SiGe (F-43m) at a substitutional Al doping level of 3.7×10²⁰ cm⁻³ (Si-site dopant fraction x = 1.56%), ordered alloy supercell, periodic charge-neutral doping, pristine r2SCAN lattice constants, SOC not included
functional: TASK on r2SCAN geometries
remark: not checked against measurements
calculated band gap of the undoped host: 1.105 eV